Simulation summary

HSE06 (CP2K, on relaxed structures, force limit: 0.02) gives the B jump along Si⁴⁺–O–Si⁴⁺ (a-SiO2, structure G, bridge 1, θ(Si–O–Si) = 117°) a diffusion barrier of 1.47 eV. hybrid DFT (HSE06) gives Li hopping along O-Si⁴⁺-O at a Si(001)/SiO2 interface, model A (around 30: Si-O-Si 161° and 154°) at +1.0% strain with charge +1 a diffusion barrier of 0.94 eV. PET-MAD (a learned potential) predicts that the selenium jump along Si(IV)-O-Si(IV) in -2.1%-strained amorphous SiO2 (model B, across bridge 16, Si-O-Si bond angle of 130°) has a diffusion barrier of 0.97 eV. HSE06 (CP2K, on relaxed structures) predicts that Si hopping along Si⁰-Si³⁺-O at a Si(110)/SiO2 interface, model D (entry 18: Si-Si 2.36 Å, Si-O-Si 129°) has a diffusion barrier of 1.60 eV. HSE06 (VASP, on relaxed structures, arrangements: 3, test path: True) predicts that the O jump via O-Si(IV)-O in model B of amorphous SiO2 (around site 60, Si-O-Si bond angles 130° and 141°) has a diffusion barrier of 2.45 eV. hybrid DFT (HSE06) gives O hopping along O-V(for Si³⁺)-CH2(for O) in amorphous SiO2 with an oxygen vacancy (around 110: Si-O-Si 148° and 155°) a diffusion barrier of 0.31 eV. HSE06 (CP2K, on relaxed structures, arrangements: 3, test path: True) gives the Si⁰–Ge–O diffusion step of silicon at the interface between (001)-oriented silicon and SiO2 with substitutional germanium at the Si³⁺ position (structural model A, entry 1, 2.39 Å Si–Si separation, 118° Si–O–Si angle) a diffusion barrier of 1.21 eV. r2SCAN (CP2K, on a learned potential's structure, basis: DZVP) gives C hopping along Si³⁺-O-Si⁴⁺ at a Si(001)/SiO2 interface, model A (across 1: Si-O-Si 118°) a diffusion barrier of 0.32 eV.